When Bi dopant at the fcc-Cu Σ19[1-10](331) STGB (area per solute atom of 1.11 nm²) is calculated with DFT (PBEsol) (remark: only its sign in r2SCAN was checked against measurements), the Rice-Wang ΔW_sep per solute, most favorable free-surface site on either side of the fracture (< 0 embrittling) is -2.06 eV.